Computed values

Within HSE06-D3(BJ)//r2SCAN+rVV10, the reaction O-H* + CoCl2(tmeda) → O-CoCl(tmeda)* + HCl (first ligand exchange; tmeda = tetramethylethylenediamine) on α-cristobalite SiO2(101) with 4.9 single silanols per nm² (1.63 nm² cell) (remark: not checked against measurements) is found to have a precursor-state adsorption energy before reaction (negative = bound) of -1.32 eV, a reaction energy ΔE, separated reactants → separated products of -0.15 eV, a reaction energy ΔE, separated reactants → separated products, at the most favorable site found of -0.31 eV, a pre-desorption reaction energy, from separated reactants to adsorbed products of -0.28 eV and a desorption energy of the gaseous product of 0.13 eV.